Computed values

Q: What does PBE0-D3(BJ) give for gaseous AlMe2(acac) (acac: acetylacetonato)?
A: The dipole moment is 4.59 D, the highest occupied molecular orbital eigenvalue, ε_HOMO is -6.67 eV, the calculated HOMO-LUMO energy gap is 4.79 eV, the zero-point vibrational energy is 485.5 kJ mol⁻¹, the standard molar entropy at 298 K is 472 J/(mol K) and the harmonic wavenumber of the strongest infrared band is 1656 1/cm.

Task: estimate the ωB97M-V without VV10//ωB97X-D3(BJ) result for gaseous SiCl4(PMe3) (name: tetrachloro(trimethylphosphine)silicon).
Answer: dipole moment 7.28 D

Q: What does scalar-relativistic r2SCAN give for an isolated pair of neutral Ti and La atoms (lowest electronic state found, positive if the La end is positive)?
A: The dipole moment at a separation of 2.2 Å is 2.73 D.

Task: estimate the scalar-relativistic r2SCAN result for an isolated pair of neutral F and Sr atoms (lowest electronic state found, positive if the Sr end is positive).
Answer: dipole moment at a separation of 1.6 Å 0.40 D and dipole moment at a separation of 1.8 Å 1.64 D

Task: estimate the scalar-relativistic r2SCAN result for an isolated pair of neutral Na and Au atoms (lowest electronic state found, positive if the Au end is positive).
Answer: dipole moment at a separation of 0.25 Å -2.19 D, dipole moment at a separation of 0.3 Å -2.81 D, dipole moment at a separation of 0.35 Å -2.77 D, dipole moment at a separation of 0.4 Å 0.00 D, dipole moment at a separation of 0.45 Å 0.54 D and dipole moment at a separation of 0.5 Å 1.64 D

Task: estimate the PBE0-D3(BJ) result for gaseous Ru(CO)4(NH3).
Answer: dipole moment 5.40 D, highest occupied molecular orbital eigenvalue, ε_HOMO -6.28 eV, calculated HOMO-LUMO energy gap 4.47 eV, zero-point vibrational energy 190.1 kJ mol⁻¹, standard molar entropy at 298 K 450 J/(mol K) and harmonic wavenumber of the strongest infrared band 2054 1/cm

Q: What does PBE0-D3(BJ) give for gaseous B(NH2)(NMe2)2?
A: The dipole moment is 0.54 D, the highest occupied molecular orbital eigenvalue, ε_HOMO is -5.71 eV, the calculated HOMO-LUMO energy gap is 5.47 eV, the zero-point vibrational energy is 518.3 kJ mol⁻¹, the standard molar entropy at 298 K is 415 J/(mol K) and the harmonic wavenumber of the strongest infrared band is 1558 1/cm.

Task: estimate the rev-vdW-DF2 result for gaseous C2H8OSi (SMILES COC[SiH3]) (from the crystal with space group Pna21, 8 formula units per primitive cell).
Answer: dipole moment 1.52 D and Si-C bond length (avg.) 1.895 Å

Task: estimate the ωB97M-V without VV10//ωB97X-D3(BJ) result for gaseous MoCl2I (name: dichloroiodomolybdenum).
Answer: dipole moment 0.35 D

Q: What does ωB97M-V without VV10//ωB97X-D3(BJ) give for gaseous GeFBr2 (name: dibromofluorogermyl radical)?
A: The dipole moment is 1.58 D.

Q: What does rev-vdW-DF2 give for gaseous Bi(iPr)3 (from the crystal with space group Pc, 2 formula units per primitive cell)?
A: The dipole moment is 0.34 D and the Bi-C bond length (avg.) is 2.321 Å.

Q: What does ωB97M-V without VV10//ωB97X-D3(BJ) give for gaseous GeMe3Cl (name: chlorotrimethylgermane)?
A: The dipole moment is 2.87 D.

Q: What does scalar-relativistic r2SCAN give for the Si–Hf pair (neutral atoms, isolated) (for the lowest state found, signed by the polarity of the hafnium end)?
A: The dipole moment at a separation of 1.2 Å is 2.27 D, the dipole moment at a separation of 1.3 Å is 2.33 D, the dipole moment at a separation of 1.4 Å is 1.91 D, the dipole moment at a separation of 1.5 Å is 1.41 D, the dipole moment at a separation of 1.6 Å is 1.56 D and the dipole moment at a separation of 1.8 Å is 1.95 D.

Q: What does PBE0-D3(BJ) give for gaseous AlCl2(hmds) (hmds: bis(trimethylsilyl)amido)?
A: The dipole moment is 2.82 D, the highest occupied molecular orbital eigenvalue, ε_HOMO is -7.32 eV, the calculated HOMO-LUMO energy gap is 6.73 eV, the zero-point vibrational energy is 608.6 kJ mol⁻¹, the standard molar entropy at 298 K is 616 J/(mol K) and the harmonic wavenumber of the strongest infrared band is 996 1/cm.

Task: estimate the scalar-relativistic r2SCAN result for the Se–Pt pair (neutral atoms, isolated) (for the lowest state found, signed by the polarity of the platinum end).
Answer: dipole moment at a separation of 0.35 Å -3.04 D, dipole moment at a separation of 0.4 Å -2.44 D, dipole moment at a separation of 0.45 Å -2.84 D, dipole moment at a separation of 0.5 Å -3.84 D, dipole moment at a separation of 0.6 Å -2.73 D and dipole moment at a separation of 0.7 Å -2.23 D

Q: What does ωB97M-V without VV10//ωB97X-D3(BJ) give for gaseous CuHCl (name: chlorohydridocopper)?
A: The dipole moment is 2.75 D.